Calculated properties

| Compound | Space group | Case | Theory | Remark | Result |
|---|---|---|---|---|---|
| Na$_{2}$GaH$_{5}$ | No. 123 | - | PET-OMAD-S (machine-learned potential) | doubtful: the cell is unstable against strain in DFT | single-crystal elastic constant C11 42.07 GPa; single-crystal elastic constant C12 1.17 GPa; single-crystal elastic constant C13 12.81 GPa; single-crystal elastic constant C33 78.02 GPa; single-crystal elastic constant C44 2.94 GPa |
| MnFe2PtNi4 | P4/mmm | - | GGA-PBEsol | - | single-crystal elastic constant C11 257.9 GPa; single-crystal elastic constant C12 171.7 GPa; single-crystal elastic constant C13 161.0 GPa; single-crystal elastic constant C33 309.0 GPa; single-crystal elastic constant C44 135.7 GPa; ν (Hill average) 0.296 |
| TaRh | No. 221 | - | GGA-PBEsol | doubtful: the cell is unstable against strain in DFT | single-crystal elastic constant C11 135.7 GPa; single-crystal elastic constant C12 308.4 GPa; single-crystal elastic constant C44 54.12 GPa |
| SbNi$_{8}$CuSn$_{2}$ | No. 156 | - | PET-OMat-S (machine-learned potential) | - | single-crystal elastic constant C11 247.3 GPa; single-crystal elastic constant C12 132.7 GPa; single-crystal elastic constant C13 96.98 GPa; single-crystal elastic constant C33 280.1 GPa; single-crystal elastic constant C44 23.50 GPa |
| HfAlIr$_{2}$ | No. 225 | - | HSE03 | doubtful: the cell is unstable against strain in DFT | single-crystal elastic constant C11 -15.56 GPa; single-crystal elastic constant C12 358.6 GPa; single-crystal elastic constant C44 89.10 GPa |
| Pt$_{7}$In | No. 225 | same cell size and shape as Hg$_{7}$In | PET-OMat-S (machine-learned potential) | - | single-crystal elastic constant C11 -32.47 GPa; single-crystal elastic constant C12 -30.70 GPa; single-crystal elastic constant C44 -19.00 GPa |
| TiTaNiGa$_{5}$ | No. 123 | - | SevenNet-0 (machine-learned potential) | - | single-crystal elastic constant C11 147.7 GPa; single-crystal elastic constant C12 160.1 GPa; single-crystal elastic constant C13 87.74 GPa; single-crystal elastic constant C33 150.6 GPa; single-crystal elastic constant C44 -6.16 GPa |
| Mg2CdBN3 | P63/mmc | on the lattice of Mg2ZnBN3 | GGA-PBEsol | - | single-crystal elastic constant C11 226.6 GPa; single-crystal elastic constant C12 255.6 GPa; single-crystal elastic constant C13 82.63 GPa; single-crystal elastic constant C33 285.5 GPa; single-crystal elastic constant C44 2.02 GPa |